First-principles data

| Formula | Space group | Case | Theory | Result |
|---|---|---|---|---|
| monoclinic Al2NiPt3 | C2/m | Ag_Pt defect (next to 6 Al, 2 Ni and 4 Pt), substitution level 1/18 | SOGGA | substitution energy E_sub 1.40 eV |
| orthorhombic calcium peroxide(001) slab | Immm | t_film = 6.8 Å | optB88-vdW | specific surface energy 0.98 J/m² |